First-principles data

Y- and Ta-codoped o-ZrO2 (Pca2₁), Y at 6.25% and Ta at 6.25% of the cation sublattice, (001) film, -2% biaxial strain, Zr28Y2Ta2O64 SQS cell, homogeneous polarization switching via the tetragonal phase by r²SCAN+rVV10 (remark: not checked against measurements) => ferroelectric switching barrier 41.8 meV per formula unit, end-point energy difference of the switching path (final minus initial) at fixed dopant arrangement -3.7 meV per formula unit, spontaneous polarization P_s (half the switched charge along c) 59.6 μC cm⁻²
Co (P6_3/mmc), freestanding (0001) thin film (t = 1.19 nm), thickness 6 ML, temperature 300 K, current direction [11-20] by PBEsol (remark: not checked against measurements; a lower magnetic state may have been missed) => ballistic conductance per unit width 18.5 G₀/nm, G_ballistic/A 1.20 ×10¹⁵ S/m², specific ballistic conductance (G/A) divided by its bulk value 1.08, conductivity relative to bulk at the same constant relaxation time 1.17, percentage of ballistic conductance carried by majority-spin electrons 43 %
isolated system of one neutral nickel atom and one neutral yttrium atom, most stable electronic state found, E = 0 for the dissociated atoms by scalar-relativistic LDA (remark: not checked against measurements) => two-body interaction energy at 2 Å separation -4.651 eV
gas-phase dissociative ionization e⁻ + TaF5(SMe2) → TaF4(SMe2)⁺ + F + 2 e⁻ by B2GP-PLYP-D3(BJ)//ωB97X-D3(BJ) (remark: not checked against measurements) => 0 K thermochemical limit for the reaction 12.56 eV
SnCl4 on hydroxylated monoclinic ZrO2(-111) with 4.5 bridging OH per nm², non-dissociative adsorption, θ = 0.75 nm⁻² by RPBE-D3//r²SCAN+rVV10 (remark: not checked against measurements; a bond of the surface opens) => binding energy to the surface (negative if bound) -2.01 eV
a-In-Ga-O (cation ratio In:Ga = 1:5), O atom (neighbours Ga at 1.86 Å (which has 4 O), Ga at 1.87 Å (5 O), Ga at 1.90 Å (4 O); 2.49 Å from the defect) at an O vacancy holding one H (charge +1; as H on metal; the missing O was bonded to 3 Ga; nearest metals Ga at 1.8 Å, Ga at 2.2 Å, Ga at 2.3 Å, Ga at 2.8 Å and Ga at 3.4 Å) by r²SCAN ΔSCF (remark: not checked against measurements; a learned potential made the glass; without the cell's charged background, about 0.2 eV higher per unit of positive charge) => O 1s XPS binding energy shift vs. the mean over O atoms in the defect-free film 0.38 eV
Σ33 (225)[1-10] symmetric tilt grain boundary in diamond-cubic Si by r²SCAN (remark: from thin grains and few k-points, so it can be tenths of an eV off) => highest filled level measured from the bulk valence band maximum -0.08 eV, lowest unoccupied level minus the bulk CBM 0.06 eV
polar orthorhombic (Pca21) ZrO2 with Se on 1.56% of the anion sites, stress-free, Zr32O63Se cell, single domain, axis 1 the long one and 3 along the polarization as counted from fluorite by PBEsol (remark: not checked against measurements) => e33 piezoelectric coefficient -1.56 C/m², e31 piezoelectric coefficient -1.56 C/m², e32 piezoelectric coefficient -1.82 C/m², e15 piezoelectric coefficient -0.27 C/m², e24 piezoelectric coefficient 0.79 C/m²
gaseous ZnHPh, name: hydrido(phenyl)zinc by PBE0-D3(BJ)//ωB97X-D3(BJ) (remark: not checked against measurements) => IE_v 8.98 eV, IE_ad 8.62 eV
reaction AlH(CH3)2Br(a) → AlH(CH3)2(a) + Br(a) on Al-terminated γ-TiAl(110) by RPBE//rev-vdW-DF2 (remark: a bond is so stretched that an adsorbate may be little more than its pieces; the barrier may be far too high, as the path may not begin at the reactant's lowest pose; an earlier saddle may be higher) => E_TS − E_IS, with the adsorbed reactant as initial state 0.38 eV
α-cristobalite SiO2(101) slab bearing 4.9 single silanols (≡Si-OH) per square nanometer of surface, band of the twist of CH2 bonded to two C (mixed with the wag of CH2 bonded to C and Si; one mode per cell) at the reacting site after the step O-H* + Si(nPr)(OMe)3 → O-Si(nPr)(OMe)2* + MeOH, simulation cell of 1.6 nm² by r²SCAN+rVV10 (remark: the product may have lower forms) => share of the assigned vibration in the band 59 %
ZnO, Cu–F defect pair (Cu_Zn–F_O), charge +1, Cs symmetry, local vibrational mode: the highest of 2, in a phonon gap by RPBE at r²SCAN's lattice (remark: its lab check passed, but had no case like this) => harmonic vibrational frequency 299 cm-1